monoclinic cadmium platinum iodide (Cd2PtI8) in #12 | r²SCAN+rVV10 | ΔEf: -0.41 eV per atom
Pd2PtAl3 in P4/mmm | DFT (r2SCAN) | ρλ along the worst axis: 11.3 ×10⁻¹⁶ Ω m²
tetragonal Y-Ag-Bi compound Y2AgBi4 in #115 | r²SCAN+rVV10 | N(EF): 0.44 per eV per atom
triclinic Fr2CuCr4O14·2H2O in #2 | r²SCAN+U | ΔEf: -1.57 eV per atom
Cs6MoP4 in P63mc | r²SCAN+rVV10 | Bader volume averaged over Cs sites: 39.4 Å3 | Bader volume averaged over Mo sites: 16.9 Å3 | Bader volume averaged over P sites: 39.0 Å3
triclinic potassium manganese oxide (KMn2O4) in #2 | r²SCAN+U | Pugh ratio (K/G): 1.86 | longitudinal speed of sound: 6.22 km s⁻¹ | speed of sound (transverse waves): 3.48 km s⁻¹ | average sound velocity: 3.88 km s⁻¹ | Debye temperature TD: 485 K | minimum lattice contribution to the thermal conductivity: 1.3 W/mK
orthorhombic TlHBr in #71 | r²SCAN+rVV10 shifted to the HSE06 gap | a-axis refractive index at 589 nm: 2.20 | RI at 589 nm (along b): 2.21 | index of refraction along c at a wavelength of 589 nm: 2.12
tetragonal yttrium scandium tin carbide (Y2Sc2Sn2C) in #139 | DFT (r2SCAN) | N(EF): 0.042 per eV per atom